HSE06 run on RuZn₄Mg₇F₂₄ (Pmmm, #47) finished: computed band gap = 3.6 eV
HSE06 run on Th2As2S (Pnma) finished: computed band gap = 0.0 eV
r2SCAN run on Sc₆K₂Se₃S₆ (P3̄1m, #162) finished: computed band gap = 0.0 eV
HSE06 run on Cs6Ag3Ta2AsTe4S8 (Fddd) finished: computed band gap = 0.4 eV
optB86b-vdW run on In₂TeS (R3m, #160) finished: computed band gap = 0.3 eV
r2SCAN run on GeRuIrTe₃ (Pca2₁, #29) finished: computed band gap = 0.0 eV
HSE06 run on ScBaON (P4/nmm, #129) finished: computed band gap = 1.8 eV
r2SCAN+rVV10 run on Be₄AsPI₂ (I4̄2m, #121) finished: computed band gap = 1.0 eV
r2SCAN run on Ta₃AgO₈ (Ibam, #72) finished: computed band gap = 2.5 eV
HSE06 run on NaGeO₄H₃ (R3̄, #148) finished: computed band gap = 5.9 eV
HSE06 run on CdMg₃Na₄H₁₂ (P1̄, #2) finished: computed band gap = 3.2 eV
r2SCAN run on Nb₈NaC₆S₄ (P2/m, #10) finished: computed band gap = 0.0 eV
HSE06 run on CsGaAs4 (Pnma) finished: computed band gap = 0.8 eV
HSE06 run on TiTl₂F₆ (R3̄m, #166) finished: computed band gap = 5.8 eV
DD-r2SCANH with spin-orbit coupling run on BiBeSrH (P3̄m1, #164) finished: computed band gap = 0.8 eV
HSE06 run on Al₅LiO₂N₄ (P2/m, #10) finished: computed band gap = 5.3 eV
HSE06 run on NaTlV2O4(PO4)2 (P-1) finished: computed band gap = 3.5 eV
HSE06 run on BeZnS₂ (Pmc2₁, #26) finished: computed band gap = 4.3 eV
r2SCAN+rVV10 run on Re₂La₅Si₂Sb₂O₃Br (P4/nmm, #129) finished: computed band gap = 0.0 eV
r2SCAN run on Ti₂SO₁₀H₆ (C2/c, #15) finished: computed band gap = 3.8 eV
HSE06 run on nepheline (AlNaSiO₄) finished: computed band gap = 6.3 eV
HSE06 run on NiPS₃ (C2/m, #12) finished: computed band gap = 2.9 eV; vs observed: optical gap 1.6 eV (monoclinic)
HSE06 run on Al7TiV7BO28 (P1) finished: computed band gap = 2.3 eV
HSE06 run on CaBa₂B₂N₄ (C2/m, #12) finished: computed band gap = 3.2 eV
HSE06 run on Hf₂PbBa₂O₇ (P4/nmm, #129) finished: computed band gap = 3.8 eV
HSE06 run on WTiO₄ (P2₁/c, #14) finished: computed band gap = 0.3 eV
HSE06 run on Y₂Cs₃I₉ (P3̄m1, #164) finished: computed band gap = 3.7 eV
HSE06 run on ZrSc₂Y₂GdO₁₂ (Cm, #8) finished: computed band gap = 5.1 eV
HSE06 run on InCuBaS₃ (Cm, #8) finished: computed band gap = 1.9 eV
HSE06 run on Ce2ZrO6 (C2/c) finished: computed band gap = 3.6 eV
HSE06 run on LaYSe2F2 (R-3m) finished: computed band gap = 3.0 eV
r2SCANh run on Zn16PdTi15O48 (R3) finished: computed band gap = 3.4 eV